DFT results

cubic ZnBa2TeO6 (space group Fm-3m) by r²SCAN → electron effective mass m* 0.25 m_0
trigonal Np2PbRb3O9 (space group P-3m1) by r²SCAN → electron effective mass m* 11.00 m_0